DFT results

## beta-Ga₂O₃, Ga-site Zn (Zn_Ga), charge +1, spin 1, on the Ga site with 4 O at a mean 1.84 Å, about Cs symmetry, nucleus: O with 2 Ga at 1.91 to 2.04 Å and 1 Zn at 2.01 Å, with the most spin, mean of 2 alike
DD-PBE0 on HSE06 geometries results
isotropic ¹⁷O hyperfine constant A_iso: -35.9 MHz
anisotropic ¹⁷O hyperfine coupling constant b (A∥ = a + 2b): -56.4 MHz
e²qQ/h for ¹⁷O: -9.85 MHz
Voronoi spin population of the atom: 0.722 electrons